| formula | symmetry | system | theory | remark | result |
|---|---|---|---|---|---|
| rhombohedral SrAu2Al | #166 | - | r²SCAN | - | ρ(300 K) 12 μΩ·cm |
| cubic NiAlP | #216 | - | DFT-LDA | - | bulk modulus K 159 GPa |
| orthorhombic Mg3Au2Zn | #65 | - | GGA-PBEsol | without LO-TO splitting | highest optical phonon frequency at Γ 270 1/cm |
| tetragonal MgBeGe2P4 | #82 | -3.6% biaxial strain in the (001) plane | DFT-LDA | - | strain energy 20.60 meV atom⁻¹; mean in-plane stress (negative in compression) -4.985 GPa |
| monoclinic K6Hg3O | #12 | at 1 GPa | DFT-LDA | - | electronic DOS in a window of about ±0.2 eV centered on the Fermi energy 0.546 states/eV per atom |
| cubic Sr3SbBr3 | #221 | - | GGA-PBEsol | - | static k value 11 |
| monoclinic ZrMoS4 | #6 | - | HSE06+D3(BJ) | without LO-TO splitting | highest optical phonon frequency at Γ 418 1/cm |
| Cr3Ge | Pm-3n | -4.5% biaxial strain in the (111) plane | GGA-PBEsol | - | electronic DOS in a window of about ±0.2 eV centered on the Fermi energy 0.715 states/eV per atom; strain energy 76.89 meV atom⁻¹; mean in-plane stress (negative in compression) -25.13 GPa |
| NbAl2C2 | R-3m | - | PET-OMAD-S (machine-learned potential) | - | cell volume per atom 12 Å3/atom |
| rhombohedral ScSbNi2O6 | #146 | -1% biaxial strain in the (11-20) plane | r²SCAN | not the ground state | net spin moment 0.4 μ_B/atom |
| Ca4Cu3AuGa2 | Cm | +2% biaxial strain in the (001) plane | GGA-PBEsol | - | minimum optical phonon frequency ω_min at the Γ point (imaginary modes negative) 56.95 1/cm |
| orthorhombic Mo3Rh5 | #38 | - | rVV10 | doubtful: the average over energy may be far from the value at the Fermi level itself, and can even change the other way | electronic DOS in a window of about ±0.2 eV centered on the Fermi energy 0.909 states/eV per atom |
| BeZn3S4 | I-42m | - | TASK | - | orientationally averaged effective hole mass (harmonic average) 0.481 mₑ |
| tetragonal Ca3W2As6 | #139 | - | PET-OMat-S (machine-learned potential) | - | enthalpy of formation -0.4 eV atom⁻¹ |
| monoclinic LaAuSe2 | #12 | -3% biaxial strain in the (001) plane, other dimensions held | M05-2X | - | calculated minimum direct band gap 4.419 eV |
| BaSr3Co2Pd2N2 | Fmmm | +1% biaxial strain in the (010) plane | SCAN+rVV10 | - | electronic DOS in a window of about ±0.2 eV centered on the Fermi energy 0.399 states/eV per atom |